- CHOH* → CH* + OH* on Mo(111): RPBE//rev-vdW-DF2 intrinsic activation energy of the surface step, from the adsorbed reactant 0.25 eV
- CHCHC* → CCHC* + H* on Ir(211): rev-vdW-DF2 (remark: this method missed its lab check) intrinsic activation energy of the surface step, from the adsorbed reactant 1.26 eV